| compound | space group | case | method | remark | result | experiment |
|---|---|---|---|---|---|---|
| monoclinic ordered Al0.5Ga0.5Sb0.5As0.5 | Cm | - | DFT (PBEsol) | - | min. optical phonon freq. at Γ (imag. as negative) 49.57 cm⁻¹ | - |
| tetragonal Cr1 O6 W1 | P4/mmm | - | revPBE | - | min. optical phonon freq. at Γ (imag. as negative) -567.2 cm⁻¹ | - |
| MgSiN2 | P3m1 | - | PET-OMAD-S (machine-learned potential) | - | min. optical phonon freq. at Γ (imag. as negative) 189.5 cm⁻¹ | - |
| rutile titanium dioxide | P42/mnm | +1.5% biaxial strain in the (001) plane, other dimensions held | GFN1-xTB (tight binding) | - | min. optical phonon freq. at Γ (imag. as negative) -185.9 cm⁻¹ | - |
| rhombohedral C5 Ge2 Si6 Zr1 | R3m | - | PET-OMAD-S (machine-learned potential) | - | min. optical phonon freq. at Γ (imag. as negative) 11.81 cm⁻¹ | - |
| tetragonal zirconia | - | - | rigid-ion Morse (force field) | doubtful | min. optical phonon freq. at Γ (imag. as negative) 211.3 cm⁻¹ | - |
| trigonal Ge5 Si1 | P-3m1 | - | Tersoff (force field) | - | min. optical phonon freq. at Γ (imag. as negative) 53.85 cm⁻¹ | - |
| orthorhombic F1 Na2 Pr1 Te2 | Cmmm | - | SevenNet-0 (machine-learned potential) | - | min. optical phonon freq. at Γ (imag. as negative) -55.08 cm⁻¹ | - |
| hexagonal magnesium telluride (MgTe) | P63mc | +1% uniaxial strain along [11-20] | DFT (PBEsol) | - | min. optical phonon freq. at Γ (imag. as negative) 28.42 cm⁻¹; average ε∞ 5.586 | - |
| rhombohedral ordered Cd0.5Zn0.5Se0.5Te0.5 | R3m | - | Stillinger-Weber (force field) | - | min. optical phonon freq. at Γ (imag. as negative) 69.04 cm⁻¹ | - |
| hexagonal Ga2 In1 Sb3 | P63mc | - | PET-OMat-S (machine-learned potential) | - | min. optical phonon freq. at Γ (imag. as negative) 23.51 cm⁻¹ | - |
| rhombohedral cadmium hafnate (CdHfO3) | R3c | - | DFT (PBEsol) | - | min. optical phonon freq. at Γ (imag. as negative) 81.38 cm⁻¹; average ε∞ 4.999; directionally averaged long-wavelength refractive index 2.236; Δn (ne − no) -0.061 | - |
| cubic Be2 Ge1 | Fm-3m | - | MACE-MPA-0 (machine-learned potential) | - | min. optical phonon freq. at Γ (imag. as negative) 288.6 cm⁻¹ | - |
| NaCuSe | P4/nmm | -1% uniaxial strain along [110] | DFT-LDA | - | min. optical phonon freq. at Γ (imag. as negative) 60.04 cm⁻¹ | - |
| orthorhombic Se1 Te2 Zn3 | Cmc21 | - | SevenNet-l3i5 (machine-learned potential) | - | min. optical phonon freq. at Γ (imag. as negative) 35.60 cm⁻¹ | - |
| cubic SrF2 | Fm-3m | - | DFT (PBE) | - | min. optical phonon freq. at Γ (imag. as negative) 199.0 cm⁻¹; average ε∞ 2.217; directionally averaged long-wavelength refractive index 1.489; Δn (ne − no) 0.000 | electronic permittivity 2.07 (fluorite, 80 K), refractive index 1.44 (nominal over transparency range) |